Simulation summary

Crystal  Space group  Theory  Result
Ru2IrNi  P-6m2  DFT-PBEsol  atomic volume 13 Å3/atom
rhombohedral CaCN₂  R3̄m  BLYP  elastic tensor component C33 200.2 GPa; elastic tensor component C44 10.31 GPa; Poisson's ratio (Hill) 0.350